Calculated properties

DFT (LDA) run on Te-doped monoclinic Hf0.5Zr0.5O2 (P21/c) with 3.12% of cation sites substituted, zero pressure, one Zr16Hf15TeO64 SQS (remark: not checked against measurements) finished: shortest edge of the pseudocubic cell = 5.079 Å, middle edge of the pseudocubic cell = 5.164 Å, longest edge of the pseudocubic cell = 5.246 Å
DFT-HSE06 run on monoclinic (P21/c) HfO2 with Gd on 6.25% of the cation sites and compensating vacancies on 1.56% of the O sites, stress-free, one quasi-random Hf30Gd2O63 cell (remark: not checked against measurements) finished: shortest edge of the pseudocubic cell = 5.166 Å, middle edge of the pseudocubic cell = 5.188 Å, longest edge of the pseudocubic cell = 5.331 Å
DFT-r2SCAN run on Hf0.25Zr0.75O2:Sr (3.12 cat%) in the monoclinic P21/c phase with compensating V_O on 1.56% of sites, zero pressure, one Zr24Hf7SrO63 SQS (remark: not checked against measurements) finished: shortest edge of the pseudocubic cell = 5.154 Å, middle edge of the pseudocubic cell = 5.230 Å, longest edge of the pseudocubic cell = 5.331 Å
DFT-r2SCAN run on HfO2:Y (12.5 cat%) in the monoclinic P21/c phase with compensating V_O on 3.12% of sites, polar-phase (111) in-plane lattice, ε∥ = +2%, this phase in its lowest-energy epitaxial orientation, single quasirandom Hf28Y4O62 supercell (remark: not checked against measurements) finished: shortest edge of the pseudocubic cell = 5.014 Å, middle edge of the pseudocubic cell = 5.158 Å, longest edge of the pseudocubic cell = 5.326 Å